Calculated properties

| formula | system | functional | remark | quadrupole coupling C_Q of ²H [MHz] | field-gradient asymmetry η |
|---|---|---|---|---|---|
| amorphous InGaZnO<sub>4</sub> (a-InGaZnO<sub>4</sub>) | H atom (neighbours Zn at 1.65 Å (which has 3 O), Zn at 1.71 Å (3 O); nearest O at 2.92 and 3.00 Å) at an O vacancy holding one H (charge +1; as H on metal; the missing O was bonded to 1 Ga and 3 Zn; nearest metals Zn at 1.8 Å, Zn at 1.9 Å, Zn at 2.6 Å, Ga at 3.0 Å and In at 3.4 Å) | LAK on r2SCAN geometries | such values missed their lab check, which had only other elements; a learned potential made the glass; the sign means little, as η is near 1 | 0.044 | 0.90 |
| amorphous oxide with a metal composition of In:Ga:Zn = 2:1:1 | H atom (of a hydroxyl; nearest O at 1.007 and 1.64 Å; its O has Zn at 2.00 Å (which has 5 O), In at 2.18 Å (6 O), In at 2.25 Å (6 O)) at interstitial H (charge +1; as a hydroxyl; nearest metals Ga at 2.4 Å, In at 2.5 Å, Zn at 2.6 Å, In at 2.6 Å and Zn at 3.0 Å) | LAK on r2SCAN geometries | such values missed their lab check, which had only other elements; a learned potential made the glass | 0.172 | 0.06 |